Simulation summary

Crystal  Space group  Theory  G-modulus [GPa]  E [GPa]
CsNa$_{2}$Bi  No. 194  r2SCAN+rVV10  4.9  13.4